DFT results

r²SCAN+rVV10 predicts that the band of the rock of CH3 bonded to N (mixed with the rock of CH3 bonded to C; the higher in wavenumber of 2 such; 2 modes per cell) at the reacting site before the step O-H* + (O)2Hf(NEtMe)2* → (O)3Hf(NEtMe)* + HNEtMe (earlier: Hf(NEtMe)4 binds at O-H and loses NEtMe as HNEtMe, then the grafted group loses NEtMe as HNEtMe to another O-H) on SiO2 (amorphous, surface OH: 4.1 nm⁻²) (1.5 nm² surface cell) (remark: one small patch, and a learned potential made the glass) has a contrib. of named motion to band of 35 %.